Ag1 In1 Ni1 (P6$_3$/mmc, no. 194) by DFT (PBE) -> V/N 16.9 Å3/atom
Ge1 O6 Si1 Sn1 (P2, no. 3) by DFT (PBE) -> conduction-band effective mass 0.53 mₑ
ordered Mg$_{0.5}$Cd$_{0.5}$S (I-42d, no. 122) by DFT-LDA -> V/N 22.8 Å3/atom
ordered PtGe$_{0.5}$Si$_{0.5}$ (Pmc2$_1$, no. 26) by DFT-LDA -> distance from Si to its farthest first-shell neighbor 2.940 Å
ordered Cd$_{0.5}$Hg$_{0.5}$Te (P3m1, no. 156), [11-20] axis strained uniaxially by -3% by r2SCAN meta-GGA -> softest optical mode frequency at q = 0 (negative if unstable) 21.25 cm⁻¹
C1 Hf4 N2 (I4/mmm, no. 139) by PET-OMat-S (machine-learned potential) -> energy relative to the ordered I-4m2 structure 5.256 meV per atom
Mg1 P2 S6 Ti1 (C2, no. 5) by PBE+D3(BJ) (remark: not the ground state) -> ΔH$_f$ -0.81 eV atom⁻¹
S5 Ta1 V1 (C2/m, no. 12) by PET-MAD-S 1.6 (machine-learned potential) -> V/N 27.7 Å3/atom